Simulation summary

Crystal & Space group & System & Theory & Result \\
\hline
LiVTe2 & P63/mmc & (0001) plane strained biaxially by +2% & r2SCAN meta-GGA & lowest Γ-point phonon frequency excluding acoustic modes (imaginary reported as negative) 36.68 cm^-1 \\
Cu2Al2Se3Te & C2 & - & DFT-LDA & calculated band-gap energy 0.9 eV \\